Simulation summary

crystal & system & functional & remark & energy with respect to the monoclinic-phase film [meV per formula unit] \\
\hline
Ca-doped antipolar orthorhombic Pbca ZrO$_{2}$ with 6.25% Ca on the cation sites and 3.12% charge-compensating O vacancies on the O sites & polar-phase (111) in-plane lattice, ε$_{∥}$ = +2%, this phase in its lowest-energy epitaxial orientation, single quasirandom Zr$_{30}$Ca$_{2}$O$_{62}$ supercell & PBEsol & not checked against measurements & -17.3 \\
La-doped antipolar orthorhombic Pbca Hf$_{0.5}$Zr$_{0.5}$O$_{2}$ with 12.5% La on the cation sites and 3.12% charge-compensating O vacancies on the O sites & polar-phase (001) in-plane lattice, ε$_{∥}$ = -2%, this phase in its lowest-energy epitaxial orientation, single quasirandom Hf$_{14}$Zr$_{14}$La$_{4}$O$_{62}$ supercell & r²SCAN & not checked against measurements & -27.0 \\